First-principles data

RPBE//rev-vdW-DF2 predicts that the bond scission of adsorbed CH₂CNHCH₂ that gives CH₂CNHCH* and H* on ruthenium (0001) has an activation barrier from the adsorbed reactant of 0.59 eV.